* cleavage of adsorbed cyclo[CH(SiI$_{2}$)CHCHCHCH] into adsorbed cyclopentadienyl and adsorbed SiI$_{2}$ on the mixed Si/Ti-terminated Ti$_{5}$Si$_{3}$(0001) surface: optB88-vdW//rev-vdW-DF2 (remark: the same calculation in rev-vdW-DF2 missed its lab check; the surface itself rearranges; the program warned about an electronic state) activation barrier from the adsorbed reactant 0.95 eV
* reaction Al(N(CH3)2)* → Al* + N(CH3)2* on Al/Rh-terminated RhAl(110) precovered with 5.9 P per nm², simulation cell of 1.01 nm² in the surface plane: rev-vdW-DF2 (remark: this method missed its lab check on clean surfaces' barriers; the surface itself rearranges; the barrier may be too high, as the path starts above the reactants' lowest state) activation barrier from the adsorbed reactant 1.36 eV, reverse activation barrier from the separately adsorbed products 0.39 eV
* reaction HI* → H* + I* on Ru(0001) precovered with 2.9 tmm per nm², 1.02 nm² cell, tmm: trimethylenemethane: rev-vdW-DF2 (remark: this method missed its lab check on clean surfaces' barriers) activation barrier from the adsorbed reactant 0.17 eV, reverse activation barrier from the separately adsorbed products 2.40 eV
* cyclo[C(CH$_{2}$CH$_{3}$)(SiH$_{3}$)CHCHCHCH]* → (EtCp)* + SiH$_{3}$* on the Ni/Si-terminated NiSi(010) surface (axes b < a < c): r2SCAN+rVV10//rev-vdW-DF2 (remark: the same calculation in rev-vdW-DF2 missed its lab check) activation barrier from the adsorbed reactant 1.44 eV, energy of the transition state relative to the gas-phase reactant -1.78 eV
* the reaction cyclo[CH(SiI)CHCHCHCH]* → (Cp)* + SiI* on Si-terminated ZrSi2(021) (axes c < a < b): optB88-vdW//rev-vdW-DF2 (remark: the same calculation in rev-vdW-DF2 missed its lab check) activation barrier from the adsorbed reactant 0.24 eV
* NiHCl(ads) → NiCl(ads) + H(ads) on Al-terminated Ni$_{2}$Al$_{3}$(10-11): r2SCAN+rVV10//rev-vdW-DF2 (remark: the same calculation in rev-vdW-DF2 missed its lab check) activation barrier from the adsorbed reactant 0.53 eV
* the reaction Rh(EtCp)(cod)* → Rh(EtCp)* + cod* on Rh(111) precovered with 7.6 O per nm², 1.57 nm² cell, cod: 1,5-cyclooctadiene: r2SCAN+rVV10//rev-vdW-DF2 (remark: the same calculation in rev-vdW-DF2 missed its lab check on clean surfaces' barriers; includes a transfer of charge that depends on the cell, and is probably overstated; the layer has a lower arrangement that the search missed; the search may have missed a lower arrangement of the layer; the path may rise further; only an estimate, as no saddle converged; the slab's lower magnetic state isn't used) activation barrier from the adsorbed reactant 1.34 eV
* surface reaction CH$_{3}$CH(CH$_{3}$)OH_ads → CH$_{3}$CH(CH$_{2}$)OH_ads + H_ads on Mo(110) with 4.5 × 10¹⁴ cm⁻² of preadsorbed N(CH$_{3}$)$_{2}$, simulation cell of 1.12 nm² in the surface plane: optB88-vdW//rev-vdW-DF2 (remark: the same calculation in rev-vdW-DF2 missed its lab check on clean surfaces' barriers; the layer rearranges into a higher form than its reference, and a lower one may exist) activation barrier from the adsorbed reactant 1.07 eV, energy of the transition state relative to the gas-phase reactant 0.62 eV
* the reaction Al(dmap)I2* → Al(dmap)I* + I* on Al/Cu-terminated η2-CuAl(001) (axes b < c < a), dmap: 1-dimethylamino-2-propoxide: optB88-vdW//rev-vdW-DF2 (remark: the same calculation in rev-vdW-DF2 missed its lab check) activation barrier from the adsorbed reactant 0.21 eV, energy of the transition state relative to the gas-phase reactant -2.35 eV
* MoCl$_{5}$* dissociation into MoCl$_{4}$* and Cl* on Si-terminated Mo$_{3}$Si(110) with 14.8 preadsorbed H atoms per nm², simulation cell of 1.35 nm² in the surface plane: optB88-vdW//rev-vdW-DF2 (remark: the same calculation in rev-vdW-DF2 missed its lab check on clean surfaces' barriers; the layer rearranges into a higher form than its reference, and a lower one may exist; a lower path, on which other bonds change too, may exist) activation barrier from the adsorbed reactant 0.38 eV, energy of the transition state less that on the clean surface, both relative to the gas 0.84 eV
* surface reaction SiH$_{3}$N(CH$_{3}$)$_{2}$(a) → N(CH$_{3}$)$_{2}$(a) + SiH$_{3}$(a) on (Sc,Si)-terminated ScSi(010) in the c < a < b axis convention: r2SCAN+rVV10//rev-vdW-DF2 (remark: the same calculation in rev-vdW-DF2 missed its lab check; the saddle has no imaginary mode on a rigid slab) activation barrier from the adsorbed reactant 0.46 eV, energy of the transition state relative to the gas-phase reactant -1.39 eV
* reaction Mo(N(CH3)2)4* → Mo(CH3NCH2)(N(CH3)2)3* + H* on Si-terminated tetragonal MoSi2(112) precovered with 4.8 I per nm², simulation cell of 1.65 nm² in the surface plane: optB88-vdW//rev-vdW-DF2 (remark: the same calculation in rev-vdW-DF2 missed its lab check on clean surfaces' barriers; includes a transfer of charge that depends on the cell, and is probably overstated; the layer rearranges into a higher form than its reference, and a lower one may exist) activation barrier from the adsorbed reactant 1.28 eV